DFT results

formula & functional & remark & result \\
\hline
SiH2CH3(a) → SiHCH3(a) + H(a) on CoSi2(110)-Co/Si & RPBE//rev-vdW-DF2 & not checked against measurements & energy change of the surface reaction, each species adsorbed on its own 0.02 eV \\
reaction 4 Ir(C2H4)2Cp(g) + 7 SiH2Cl2(g) → Ir4Si5(s) + 4 CpH(g) + 2 SiCl2(g) + 8 C2H4(g) + 10 HCl(g) & ωB97M(2) with measured sublimation enthalpies and rev-vdW-DF2's formation energy of the solid & the same calculation in ωB97M-V missed its lab check & ΔH(298 K) of reaction 7.71 eV \\